Computed values

1. potassium ytterbium fluoride (KYb2F7) (Cmmm): DFT-r2SCAN potassium 3p occupation number per atom 6.0, occupied K 3p band centre relative to the VBM -11.42 eV, ytterbium 5d occupation number per atom 0.9, occupied Yb 5d band centre relative to the VBM -3.90 eV, ytterbium 4f occupation number per atom 13, occupied Yb 4f band centre relative to the VBM -1.22 eV
2. Sr4CeTh3P8 (R-3m): r²SCAN+rVV10 phosphorus 3p occupation number per atom 4.2, occupied P 3p band centre relative to the VBM -1.26 eV
3. SrLaAuTe3 (Pnma): r²SCAN+rVV10 lanthanum 5d occupation number per atom 2.0, lanthanum 4f occupation number per atom 0.2, occupied La 4f band centre relative to the VBM -1.33 eV, gold 5d occupation number per atom 9.8, occupied Au 5d band centre relative to the VBM -4.02 eV, tellurium 5s occupation number per atom 1.8
4. HfNi4Al3 (R-3m): DFT-r2SCAN hafnium 5d occupation number per atom 3.2, occupied Hf 5d band center relative to the Fermi level -3.23 eV, nickel 3d occupation number per atom 8.9, occupied Ni 3d band center relative to the Fermi level -2.41 eV, aluminum 3p occupation number per atom 2.4, occupied Al 3p band center relative to the Fermi level -4.15 eV
5. C16H13Cl2N3S (C2/c): r²SCAN+rVV10 sulfur 3p occupation number per atom 4.5, occupied S 3p band centre relative to the VBM -1.03 eV, chlorine 3p occupation number per atom 5.1, occupied Cl 3p band centre relative to the VBM -3.71 eV
6. strontium platinum antimonide (SrPt4Sb6) (C2/c): DFT-r2SCAN platinum 5d occupation number per atom 9.1, occupied Pt 5d band center relative to the Fermi level -3.58 eV, antimony 5s occupation number per atom 1.7, occupied Sb 5s band center relative to the Fermi level -9.63 eV, antimony 5p occupation number per atom 3.4, occupied Sb 5p band center relative to the Fermi level -3.47 eV
7. potassium tellurate (K2TeO4) (Fddd): DFT-r2SCAN oxygen 2p occupation number per atom 5.0, occupied O 2p band centre relative to the VBM -1.19 eV
8. Sc2AgZn2 (P4/mbm): DFT-r2SCAN scandium 3d occupation number per atom 2.1, occupied Sc 3d band center relative to the Fermi level -1.43 eV, silver 4d occupation number per atom 9.8, occupied Ag 4d band center relative to the Fermi level -4.90 eV, zinc 3d occupation number per atom 9.9, occupied Zn 3d band center relative to the Fermi level -7.36 eV
9. intermetallic VWMo4 (Cmmm): DFT-r2SCAN vanadium 3d occupation number per atom 3.8, occupied V 3d band center relative to the Fermi level -1.95 eV, tungsten 5d occupation number per atom 4.8, occupied W 5d band center relative to the Fermi level -2.96 eV, molybdenum 4d occupation number per atom 5.2, occupied Mo 4d band center relative to the Fermi level -2.76 eV
10. LaMg2Au2Zn2 (R-3m): DFT-r2SCAN lanthanum 5d occupation number per atom 2.5, occupied La 5d band center relative to the Fermi level -2.13 eV, lanthanum 4f occupation number per atom 0.2, occupied La 4f band center relative to the Fermi level -1.64 eV, gold 5d occupation number per atom 9.7, occupied Au 5d band center relative to the Fermi level -5.11 eV
11. calcium cadmium iodide (CaCdI4) (C2/m): r²SCAN+rVV10 cadmium 4d occupation number per atom 10, occupied Cd 4d band centre relative to the VBM -7.61 eV, iodine 5p occupation number per atom 5.6, occupied I 5p band centre relative to the VBM -1.28 eV
12. K3NaFeCl6 (C2/c): r²SCAN+U+rVV10 potassium 3p occupation number per atom 6.0, occupied K 3p band centre relative to the VBM -12.30 eV, iron 3d occupation number per atom 6.2, occupied Fe 3d band centre relative to the VBM -3.43 eV, chlorine 3p occupation number per atom 5.7, occupied Cl 3p band centre relative to the VBM -2.23 eV
13. intermetallic PdPtAgAu (R3m): DFT-r2SCAN palladium 4d occupation number per atom 9.3, occupied Pd 4d band center relative to the Fermi level -2.17 eV, platinum 5d occupation number per atom 9.0, occupied Pt 5d band center relative to the Fermi level -2.80 eV, silver 4d occupation number per atom 9.9, occupied Ag 4d band center relative to the Fermi level -4.54 eV
14. lanthanum cobalt rhodium arsenide (LaCoRhAs2) (P4/nmm): DFT-r2SCAN lanthanum 5d occupation number per atom 2.2, occupied La 5d band center relative to the Fermi level -2.77 eV, lanthanum 4f occupation number per atom 0.2, occupied La 4f band center relative to the Fermi level -1.69 eV, cobalt 3d occupation number per atom 7.9, occupied Co 3d band center relative to the Fermi level -1.67 eV
15. intermetallic SrIrPdGa2 (P4/nmm): DFT-r2SCAN iridium 5d occupation number per atom 8.2, occupied Ir 5d band center relative to the Fermi level -2.38 eV, palladium 4d occupation number per atom 9.3, occupied Pd 4d band center relative to the Fermi level -3.46 eV, gallium 4s occupation number per atom 1.3, occupied Ga 4s band center relative to the Fermi level -6.62 eV
16. beta-rubidium silanide: DFT-r2SCAN rubidium 4p occupation number per atom 6.0, occupied Rb 4p band centre relative to the VBM -11.31 eV, silicon 3p occupation number per atom 2.9, occupied Si 3p band centre relative to the VBM -2.63 eV, hydrogen 1s occupation number per atom 1.2, occupied H 1s band centre relative to the VBM -4.81 eV
17. P2N6H10S (P21/c): r²SCAN+rVV10 phosphorus 3p occupation number per atom 1.5, occupied P 3p band centre relative to the VBM -6.40 eV, nitrogen 2p occupation number per atom 4.4, occupied N 2p band centre relative to the VBM -4.63 eV, hydrogen 1s occupation number per atom 0.5, occupied H 1s band centre relative to the VBM -7.19 eV
18. C7H19CoN12 (P-1): r²SCAN+rVV10 hydrogen 1s occupation number per atom 0.6, occupied H 1s band centre relative to the VBM -5.76 eV
19. intermetallic Mo5Cr11 (Pm): DFT-r2SCAN molybdenum 4d occupation number per atom 5.3, occupied Mo 4d band center relative to the Fermi level -2.86 eV, chromium 3d occupation number per atom 5.0, occupied Cr 3d band center relative to the Fermi level -2.45 eV
20. intermetallic Mg3Ga3Sn (Cmmm): DFT-r2SCAN gallium 4s occupation number per atom 1.5, occupied Ga 4s band center relative to the Fermi level -5.85 eV, gallium 4p occupation number per atom 2.5, occupied Ga 4p band center relative to the Fermi level -3.22 eV, tin 5s occupation number per atom 1.6, occupied Sn 5s band center relative to the Fermi level -7.35 eV
21. Zr2Cu2GeSiAs2 (P-4m2): DFT-r2SCAN arsenic 4p occupation number per atom 3.9, occupied As 4p band center relative to the Fermi level -4.29 eV
22. K2Cd2TeO6 (C2/m): DFT-r2SCAN tellurium 5p occupation number per atom 1.3, occupied Te 5p band centre relative to the VBM -4.74 eV, oxygen 2p occupation number per atom 5.1, occupied O 2p band centre relative to the VBM -2.13 eV
23. CuIn2Se2S2 (C2): r²SCAN+rVV10 copper 3d occupation number per atom 9.6, occupied Cu 3d band center relative to the Fermi level -2.12 eV, indium 5s occupation number per atom 1.0, occupied In 5s band center relative to the Fermi level -6.19 eV, indium 5p occupation number per atom 1.6, selenium 4p occupation number per atom 4.5
24. strontium scandium tantalum oxide (Sr2ScTaO6) (P21/c): DFT-r2SCAN scandium 3d occupation number per atom 1.2, occupied Sc 3d band centre relative to the VBM -2.39 eV, tantalum 5d occupation number per atom 2.4, occupied Ta 5d band centre relative to the VBM -3.32 eV, oxygen 2p occupation number per atom 5.1, occupied O 2p band centre relative to the VBM -1.78 eV